DFT results

HSE06 hybrid DFT run on OH on S's site in free-standing monolayer GeS (puckered) (remark: a lower bound, as the guest's own compounds aren't counted; not checked against measurements) finished: formation energy when neutral (Ge-rich, with O from O2 gas and H from H2 gas) = -1.04 eV, formation energy when neutral (S-rich, with O from O2 gas and H from H2 gas) = -0.60 eV
HSE06 hybrid DFT run on one Cl adatom on the S-terminated face of free-standing Janus WSSe monolayer (2H phase) (remark: not checked against measurements) finished: formation energy when neutral (from Cl2 gas) = 0.76 eV
rev-vdW-DF2 run on interstitial Nb inside the layer in free-standing monolayer 2H-WS2 (remark: the same atoms are lower as another defect; not checked against measurements) finished: formation energy when neutral (from bcc Nb) = 5.04 eV
HSE06 hybrid DFT run on substitutional S on the Te site in freestanding GaTe monolayer (remark: not checked against measurements) finished: formation energy when neutral (from α-S and solid Te) = -0.42 eV
HSE06 hybrid DFT run on V_Se–Rh_Pt defect complex in free-standing 1L 1T-PtSe₂ (remark: depends on the cell's size; a hybrid suits the metal reservoir poorly; not checked against measurements) finished: formation energy when neutral (from fcc Rh, fcc Pt and solid Se) = 1.90 eV
r²SCAN+rVV10 run on complex of Ru_W and a nearby H adatom in unsupported monolayer 2H-WSe₂ (remark: the same atoms are lower as another defect; a lower bound, as the guest's own compounds aren't counted; not checked against measurements) finished: formation energy when neutral (W-rich, with Ru from hcp Ru and H from H2 gas) = 2.63 eV, formation energy when neutral (Se-rich, with Ru from hcp Ru and H from H2 gas) = 1.00 eV
r²SCAN+rVV10 run on Pb on Sn's site in free-standing monolayer 1T-SnSe2 (remark: a lower bound, as the guest's own compounds aren't counted; not checked against measurements) finished: formation energy when neutral (Sn-rich, with Pb from fcc Pb) = 1.08 eV, formation energy when neutral (Se-rich, with Pb from fcc Pb) = -0.03 eV
rev-vdW-DF2 run on As-for-Se substitution in suspended single-layer penta-PdSe₂ (remark: not checked against measurements) finished: formation energy when neutral (from solid As and solid Se) = 0.70 eV
HSE06 hybrid DFT run on Ni on P's site in free-standing monolayer phosphorene (remark: a hybrid suits the metal reservoir poorly; not checked against measurements) finished: formation energy when neutral (from fcc Ni and black P) = 1.04 eV, formation energy when neutral (with P from the monolayer itself and the rest from the elements) = 1.05 eV
HSE06 hybrid DFT run on (Co_MoV_Se) pair in suspended monolayer 2H-MoSe₂ (remark: a hybrid suits the metal reservoir poorly; a lower bound, as the guest's own compounds aren't counted; not checked against measurements) finished: formation energy when neutral (Mo-rich, with Co from hcp Co) = 3.76 eV, formation energy when neutral (Se-rich, with Co from hcp Co) = 2.60 eV
HSE06 hybrid DFT run on substitutional As on the Ga site in freestanding GaSe monolayer (remark: not checked against measurements) finished: formation energy when neutral (from solid As and solid Ga) = 2.41 eV
HSE06 hybrid DFT run on S adatom on a freestanding InSe monolayer (remark: not checked against measurements) finished: formation energy when neutral (from α-S) = 1.14 eV
HSE06 hybrid DFT run on O on B's site beside O on N's site in free-standing monolayer h-BN (remark: the same atoms are lower as another defect; depends on the cell's size; a lower bound, as the guest's own compounds aren't counted; not checked against measurements) finished: formation energy when neutral (B-rich, with O from O2 gas) = 0.74 eV, formation energy when neutral (N-rich, with O from O2 gas) = 0.74 eV
HSE06 hybrid DFT run on Os substituting for Pt in free-standing monolayer 1T-PtS₂ (remark: a hybrid suits the metal reservoir poorly; a lower bound, as the guest's own compounds aren't counted; not checked against measurements) finished: formation energy when neutral (Pt-rich, with Os from hcp Os) = 1.45 eV, formation energy when neutral (S-rich, with Os from hcp Os) = 0.02 eV
rev-vdW-DF2 run on Hf adsorbed on free-standing monolayer 1T-HfS₂ (remark: depends on the cell's size; not checked against measurements) finished: formation energy when neutral (from hcp Hf) = 1.32 eV, formation energy when neutral (Hf-rich) = 1.32 eV, formation energy when neutral (S-rich) = 6.04 eV
r²SCAN+rVV10 run on Co substituting for Mo next to O substituting for S in free-standing single-layer 2H-MoS₂ (remark: a lower bound, as the guest's own compounds aren't counted; not checked against measurements) finished: formation energy when neutral (Mo-rich, with Co from hcp Co and O from O2 gas) = 1.23 eV, formation energy when neutral (S-rich, with Co from hcp Co and O from O2 gas) = -0.16 eV